Simulation summary

[r²SCAN] Ba2LaRuO6 in R-3: formation energy = -2.7 eV atom⁻¹
[r²SCAN] Fe2Rh3Ir5 in C2/m: formation energy = -0.1 eV atom⁻¹
[r²SCAN+rVV10] Nb2Br8Cl in P-1: formation energy = -1.0 eV atom⁻¹
[r²SCAN] CrMnB2 in Amm2: formation energy = -0.4 eV atom⁻¹
[r²SCAN] Lu6Cu23 in Fm-3m: formation energy = -0.2 eV atom⁻¹
[r²SCAN] Ba6RhPd2Ag in R3: formation energy = -0.3 eV atom⁻¹
[r²SCAN] Ti3Bi in Cmcm: formation energy = -0.2 eV atom⁻¹
[r²SCAN] Zr2V4Ga3N3 in C2/c: formation energy = -1.1 eV atom⁻¹
[r²SCAN] V4ZnGaC2 in P-6m2: formation energy = -0.5 eV atom⁻¹
[r²SCAN] Ag2PdO2 in Immm: formation energy = -0.3 eV atom⁻¹
[r²SCAN] Ti4Ta2Mo in P-1: formation energy = 0.0 eV atom⁻¹
[r²SCAN+rVV10] BaZnAs2 in I4/mmm: formation energy = -0.8 eV atom⁻¹